DFT results

With r2SCAN with HSE06's shift, we obtain for amorphous Hf–Ti–Ta–O (19.1 at.% Hf, 7.8 at.% Ti, 5.5 at.% Ta and 67.6 at.% O) (remark: a learned potential made the glass) a theoretical Tauc bandgap E_g of 4.32 eV and an index of refraction (n) for 633 nm light of 2.181.
Calculations on amorphous Al–Si–Mg–O (17.8 at.% Al, 11.9 at.% Si, 9.9 at.% Mg and 60.4 at.% O) with r2SCAN with HSE06's shift (remark: a learned potential made the glass) yield a theoretical Tauc bandgap E_g of 5.74 eV and an index of refraction (n) for 633 nm light of 1.603.
Calculations on amorphous Si–Mg–O–N (33.9 at.% Si, 1.8 at.% Mg, 54.1 at.% O and 10.3 at.% N) with r2SCAN with HSE06's shift (remark: a learned potential made the glass) yield a theoretical Tauc bandgap E_g of 5.74 eV and an index of refraction (n) for 633 nm light of 1.566.
With r2SCAN with HSE06's shift, we obtain for amorphous AgGeSiS (atomic ratio Ag:Ge:Si:S = 20:12:11:57) (remark: a learned potential made the glass; this method failed a lab check: Tauc gap, between like materials) a theoretical Tauc bandgap E_g of 1.90 eV.